DFT results

harmonic transition-state theory on RPBE//rev-vdW-DF2 gives the reaction Zr(CH3CH(CH2)CH3)Cp2Cl* + H* → ZrCp2Cl* + CH3CH(CH3)CH3* on Al-terminated D023-ZrAl3(110) (remark: the saddle is only one stage's, and another may be higher; DFT didn't follow the whole path) a log10 of the forward rate constant in s⁻¹ (200 °C, per site at unit coverages) of -1.7, a log10 of the forward rate constant in s⁻¹ (300 °C, per site at unit coverages) of 0.9, a log10 of the forward rate constant in s⁻¹ (400 °C, per site at unit coverages) of 2.7 and a log10 of the backward rate constant in s⁻¹ (300 °C, per site at unit coverages) of -8.4.
r2SCAN+rVV10//rev-vdW-DF2 gives HBr adsorbed on Br-precovered Mo(321) with 6.3 Br atoms per nm² (1.11 nm² of surface per periodic cell) (remark: the same calculation in rev-vdW-DF2 missed its lab check on clean surfaces) an adsorption energy (negative if bound) of -0.25 eV.
r2SCAN on HSE06 geometries predicts that a Ni-for-Zr substitution in baddeleyite (ZrO2) (charge +1, spin 1/2, about C1 symmetry, nucleus: Zr with 7 O at 2.04 to 2.26 Å, 4.23 Å from the atom with the most spin) (remark: not checked against measurements; a lower, rearranged state exists) has a quadrupole coupling eQVzz/h of ⁹¹Zr of -29.4 MHz.
ωB97M-V//r2SCAN+rVV10 predicts that the etch reaction MgCl2(s) + CH3SH(g) → MgCl(SCH3)(g) + HCl(g) of MgCl2 (bulk) (R-3m) (remark: only r2SCAN+rVV10 has a lab check's verdict) has an overall reaction energy per atom removed of 3.60 eV.
RPBE-D3//r2SCAN+rVV10 predicts that dimethylaminotrimethylsilane adsorbed on the bare (110) surface of GaP (molecularly adsorbed at 0.80 per nm²) (remark: the same calculation in r2SCAN+rVV10 missed its lab check) has an adsorption energy (negative if bound) of -0.83 eV.
r2SCAN+rVV10//rev-vdW-DF2 gives CHOH adsorbed on Rh(111) precovered with 2.5 Me-amd per nm² (1.57 nm² cell, Me-amd: N,N'-dimethylacetamidinate) (remark: the same calculation in rev-vdW-DF2 missed its lab check on clean surfaces; the slab's lower magnetic state isn't used; the clean surface's cell may differ in width) a change in adsorption energy from the clean surface (positive if weaker) of -0.07 eV.
HSE06 on r2SCAN geometries gives an In atom (with a share of the trapped electrons; neighbours O at 2.17, 2.28, 2.36, 2.36 and 2.37 Å; nearest metal In at 2.85 Å; 2.47 Å from the defect) at interstitial H (charge -1; as a hydroxyl; nearest metals Zn at 2.3 Å, In at 2.5 Å, Zn at 2.5 Å, In at 2.7 Å and In at 3.0 Å) in amorphous InGaZnO_x (In/Ga/Zn molar ratio 3/1/1) (remark: such values missed their lab check, which had only other elements; a learned potential made the glass; metals trap two of the electrons, and in HSE06 such forms are almost never as stable as charge +1) a quadrupole coupling C_Q of ¹¹⁵In of -202 MHz and a field-gradient asymmetry η of 0.61.
DFT-HSE06 predicts that a Hf–La defect pair (Hf_Al–La_Al) in α-Al2O3 (most stable configuration of each charge state) (remark: not checked against measurements) has a relaxation volume (charge -1, Fermi level at the valence band top) of 33.5 Å³ and a relaxation volume (charge -1, Fermi level at the conduction band bottom) of 25.2 Å³.
LAK on r2SCAN geometries gives an O atom (bonded to 1 In, 1 Ga and 1 Zn at 1.83 to 2.09 Å) in amorphous InGaZnO_x (In/Ga/Zn molar ratio 2/3/1) (quenched structure 7, no defects) (remark: such values missed their lab check; a learned potential made the glass) a quadrupole coupling C_Q of ¹⁷O of 5.47 MHz.
rev-vdW-DF2 gives the reaction CH3CHO* → CH3CO* + H* on Al-terminated NiAl(100) (remark: not checked against measurements) a reaction energy (each species adsorbed separately) of -0.29 eV.
DFT-r2SCAN predicts that a vacancy–H defect pair (V_W–H_i) in tungstenite (WS2) (P6_3/mmc) (2H polytype, at the measured lattice, charge -2, Cs symmetry, local vibrational mode: the 2nd highest of 3, a bend or wag of H across its bond to S) has a share of the mode's kinetic energy (on the defect's H) of 0.96, a share of the mode's kinetic energy (on an S 1.35 Å from the defect's H) of 0.03 and an angle of the motion from the c axis (for the defect's H) of 46 degrees.
r2SCAN ΔSCF on r2SCAN+rVV10 geometries gives a C atom (in C9H9O3Ru; bonded to 2 H and C, and to Pt of the surface) of the adsorbed product of the step Ru(dmbd)(CO)3 → C9H9O3Ru* + H* (Ru(dmbd)(CO)3 dissociates at a C-H bond of one of the diene's methyls; dmbd = 2,3-dimethylbutadiene) on Pt(111) slab with a p(2×2) array of O adatoms in threefold fcc positions (¼ monolayer) (adsorbed at a surface density of 0.94 × 10¹⁴ per cm²) (remark: its lab check passed, but had no case like this; the program warned about the relaxation's electronic state; the product may have lower forms) a core-level C 1s binding energy (from the Fermi level, calibrated to one measured line) of 283.23 eV.